Calculated properties

[rev-vdW-DF2//r2SCAN+rVV10] N₂ on fluorinated cubic bixbyite In₂O₃(111) with F_br at 3.4 nm⁻², adsorbed without dissociation, 0.56/nm² (remark: not checked against measurements): E_ads (negative for stable adsorption) = -0.19 eV
[RPBE] diffusion of the pair of substitutional Cu and a vacancy on Si sites in bulk MnP-type NiSi (remark: not checked against measurements): activation energy for migration = 1.03 eV
[LDA on r2SCAN+rVV10 geometries] polar orthorhombic Hf₀.₅Zr₀.₅O₂(111) thin film (space group Pca2_1) with iridium (111) top and bottom electrodes shorted together, 6 cation planes thick, ordered alloy, fcc Ir strained to fit the film, abrupt single-domain model, polarization counted from cubic fluorite, with 1/2 O removed and 1/2 N added for each outermost cation at its top interface, polarized away from the top interface (remark: not checked against measurements): top-interface CBO shift from the stoichiometric-interface value = -0.13 eV
[r2SCAN+rVV10] amorphous SnO₂ network, reaction Sn-O + HCl → Sn-Cl + H-O of one molecule with one Sn-O bond, single typical site: bond length 2.22 Å, Sn under attack with 7 O neighbors, departing O with 3 Sn neighbors and angles to the bond of 113° and 139° (remark: this method missed its lab check on reaction energies; a learned potential made the glass; other bonds change too; the search is unsure in glasses with a metal; the molecule falls apart with no barrier; the attacked bond doesn't fully break): overall reaction energy from the free gas molecule and guest-free glass to the product (negative if downhill) = 2.09 eV
[rev-vdW-DF2] P adatom on the Si-terminated PtSi(011) surface, axis convention b < a < c, θ(P) = 1.3 nm⁻², most favourable site (remark: this method missed its lab check on pure metals): ΔE_P = E(P*) + (3/2) E(H₂, gas) − E(*) − E(PH₃, gas) = -0.28 eV
[PBEsol ΔSCF on r2SCAN+rVV10 geometries] Cl-terminated Si(111) (one Cl per top-layer Si atom), C atom (in CF2; bonded to 2 F, and to Cl and Si of the surface) of reacted CF2 (turned into CClF2 (with Cl from the slab, on Si)), surface coverage 0.87 nm⁻² (remark: not checked against measurements; other products may be lower): C 1s BE shift from C with 2 bonded F neighbors in CF₂ vapor = -3.37 eV
[r²SCAN] amorphous 1:1:2 indium-gallium-zinc oxide, Zn atom (bonded to 5 O; 2.92 Å from the defect) at an O vacancy holding one H (charge +1; as H on metal; the missing O was bonded to 1 In, 1 Ga and 2 Zn; nearest metals Ga at 1.8 Å, Zn at 2.2 Å, In at 2.5 Å, Zn at 2.9 Å and Ga at 3.2 Å) (remark: such values missed their lab check; a learned potential made the glass): ⁶⁷Zn quadrupolar coupling constant C_Q = 16.0 MHz, electric field gradient asymmetry parameter = 0.82
[DD-r2SCAN] GaN, cadmium–magnesium defect pair (Cd_Ga–Mg_Ga), energetically preferred configuration in each charge state (remark: not checked against measurements): P_min (q = -1, EF at VBM), lowest principal value of the elastic dipole tensor Pij (P > 0 for expansion) = 12.1 eV, intermediate principal component of the defect elastic dipole in charge state -1, Fermi energy at the valence-band maximum, positive for a defect that expands the host = 16.8 eV, largest elastic dipole eigenvalue at charge -1, Fermi energy at the valence-band maximum (positive if the lattice expands) = 17.4 eV
[r2SCAN on HSE06 geometries] alpha-quartz O₂Si, tin–lithium defect pair (Sn_Si–Liᵢ), charge 0, spin 1/2, about C1 symmetry, nucleus: O with 1 Si at 1.59 Å and 1 Sn at 1.96 Å, 1.96 Å from the atom with the most spin: nuclear quadrupole coupling constant of ¹⁷O = -4.12 MHz, ∫(ρ↑ − ρ↓) dV over the atom's Voronoi cell = 0.102 electrons
[r2SCAN on PBEsol geometries] Mo (Im3̄m), S randomly substituted for Mo, concentration of 3.0 per 100 host sites: electronic density of states at the Fermi energy, N(EF) = 0.57 states/(eV atom)
[CCSD(T)//ωB97X-D3(BJ)] gas-phase ion-pair formation e⁻ + BCl2(dmae) → BCl(dmae)⁺ + Cl⁻ + e⁻, dmae: 2-dimethylaminoethoxo (remark: not checked against measurements): reaction threshold energy from thermochemistry at 0 K = 5.91 eV
[B2GP-PLYP-D3(BJ)//ωB97X-D3(BJ)] gaseous Ti(vinyl)(NMe2)3, name: tris(dimethylamido)(vinyl)titanium (remark: not checked against measurements): VIE = 7.83 eV, adiabatic ionization energy (rearranged cation) = 7.01 eV, adiabatic electron affinity = 0.21 eV, anion VDE = 0.72 eV
[a mean-field microkinetic model on optB88-vdW//rev-vdW-DF2 (worse than guessing on published processes)] thermal ALD of Rh on Rh(100) using CpRh(COD) and N₂H₄, doses: 10 Pa for 2 s then 100 Pa for 10 s, with 5 s purges, cod: 1,5-cyclooctadiene (remark: this model missed its lab check; the model has no sink for the precursor's carbon, so any that stays limits growth; self-limited growth, with solid C favoured; the cycles swing, perhaps falsely, and their mean is taken): net Rh GPC at 400 °C = 0.20 atoms/nm²
[rev-vdW-DF2//r2SCAN+rVV10] (101̄0) surface of fluorinated wurtzite-type ZnO, 11.9 F atoms/nm², ligand transfer F* + Si(CH3)3(OCH3) → OCH3* + SiF(CH3)3, which hands OCH3 to a top Zn atom (originally bonded to 4 F and 1 O), surface unit cell of 1.34 nm² (remark: r2SCAN+rVV10 missed its lab check on barriers; a higher saddle may lie on the way; the surface is metastable, as it has a lower form): activation energy from the adsorbed state = 0.62 eV, transition-state energy relative to the separated reactants = -0.05 eV, reverse activation barrier relative to the adsorbed products = 0.86 eV, overall energy barrier, desorption included (largest energy rise from any state to any later state) = 0.62 eV
[r²SCAN] anatase TiO2 (I41/amd) with F on 3.12% of the O sites (1.8×10²¹ cm⁻³), periodic array of neutral dopants, at the undoped r2SCAN lattice, no spin-orbit coupling (remark: not checked against measurements): computed Eg (undoped host) = 2.548 eV
[RPBE//r2SCAN+rVV10] OH-terminated MgO(111) (initial bridging hydroxyl density 13.1 nm⁻²) with 1.1 OH/nm² exchanged for F, reaction OH(surface) + 1/2 F2(g) → F(surface) + 1/2 O2(g) + 1/2 H2(g), surface unit cell of 0.92 nm² (remark: not checked against measurements): integral reaction energy at this coverage, averaged from zero coverage = -1.37 eV
[r2SCAN+rVV10 on rev-vdW-DF2 geometries] bare AlN(10-10), ordered monolayer of the alcohol C10H5F17O (R-OH → RO* + H*, R = 1H,1H,2H,2H-perfluorodecyl, H* on a surface anion), 2.16 molecules per nm², 1 per cell (remark: this kind of calculation missed its lab check; such changes were mostly too negative): work function shift ΔΦ on coating (vacuum-level step, excluding band bending) = -0.36 eV
[PBEsol on HSE06 geometries] monoclinic ZrO2 (P21/c), F on O's site next to Nb on Zr's site, charge +1, spin 1/2, on the O site with 3 Zr at a mean 2.09 Å, about C1 symmetry, nucleus: Zr with 7 O at 2.05 to 2.26 Å, 3.4 Å from the atom with the most spin: ∫(ρ↑ − ρ↓) dV over the atom's Voronoi cell = 0.006 electrons
[r²SCAN] a-Ga-Zn-O (cation ratio Ga:Zn = 2:1), O atom (bonded to 2 Ga and 2 Zn; 2.44 Å from the defect) at interstitial H (charge -1; as H on metal; nearest metals Ga at 1.7 Å, Zn at 1.8 Å, Ga at 2.2 Å, Zn at 3.0 Å and Ga at 3.1 Å) (remark: not checked against measurements; a learned potential made the glass; usually not the lowest form at this charge; without the cell's charged background, about 0.2 eV higher per unit of positive charge; with the core hole its sign may differ): O 1s BE shift (initial state only) vs. mean O BE of the defect-free film = -0.39 eV, O 1s binding energy shift without final-state effects, relative to the same atom in the absence of the defect = -0.33 eV
[ωB97M-V/SMD//B3LYP-D4] transition state 2 for aqueous-phase rupture of the Ge–O bond by F⁻ in a Ge(SiH₃)₃-OH cluster representing SiGe, 3 further explicit waters, etchant at 1 mol/L, associative path; at this point: H transfer: Wiberg index of the scissile Ge–O bond to the leaving group = 0.26, intrinsic atomic orbital (IAO) charge on the Ge center = 0.36 e, charge of the departing O atom in the intrinsic atomic orbital basis = -0.82 e
[harmonic transition-state theory on r2SCAN+rVV10//rev-vdW-DF2] dissociation of adsorbed CH₃CH(CH₃)OH into adsorbed CH₃CH(CH₂)OH and H on Ru(0001) with 1.3 preadsorbed ethylbenzene molecules per nm², 1.59 nm² cell, PhEt: ethylbenzene (remark: the same calculation in rev-vdW-DF2 missed its lab check on clean surfaces' barriers; any barrier to entering the layer is left out; may be too fast, as any rise to the separated fragments isn't counted): log10 of the probability of reaction per impinging gas molecule at 300 °C, provided the layer does not block it = -1.2
[r2SCAN+rVV10//rev-vdW-DF2] fragmentation CHCHC(a) → CHC(a) + CH(a) on (210)-oriented HfSi with silicon termination (axis convention b < c < a) (remark: the same calculation in rev-vdW-DF2 missed its lab check): barrier height from the adsorbed reactant to the transition state = 1.76 eV
[r²SCAN] BAs (F-43m), under a constant hydrostatic pressure of 4 GPa, in tension along [100], other stresses relaxed, stress and strain counted from the hydrostatic state: volume change at 1% tensile strain = 0.6 %, volume change at 2.5% tensile strain = 1.5 %, volume change at 5% tensile strain = 3.2 %, volume change at 7.5% tensile strain = 5.0 %, volume change at 10% tensile strain = 6.9 %, volume change at 12.5% tensile strain = 8.9 %
[DD-PBE0 on HSE06 geometries] cubic Y2O3 (Ia-3), Sb on Y's site, charge -3, spin 1/2, on the Y site with 6 O at a mean 2.28 Å, about C2 symmetry, nucleus: O with 4 Y at 2.19 to 2.33 Å, 3.73 Å from the atom with the most spin, mean of 2 alike (remark: this charge is never the stable one): ¹⁷O A_iso = -15.7 MHz, ¹⁷O anisotropic hfi parameter (A∥ − a)/2 = -4.06 MHz, nuclear quadrupole coupling constant of ¹⁷O = -0.57 MHz, ∫(ρ↑ − ρ↓) dV over the atom's Voronoi cell = 0.048 electrons